Computed values

r2SCAN+rVV10 run on clean In0.5Ga0.5As(110) slab, surface In atom (bonded to 3 As, and to 2 O of the adsorbate; 2.4 Å below the adsorbate-free surface's top heavy atom) beside intact adsorbed RuO4, adsorption density 0.69 nm⁻² (remark: the alloy is an ordered stand-in; a bond of the surface opens) finished: shortest bond length In-As = 2.60 Å, longest bond length In-As = 2.65 Å, shortest bond length In-O (to the adsorbate) = 2.18 Å, longest bond length In-O (to the adsorbate) = 2.30 Å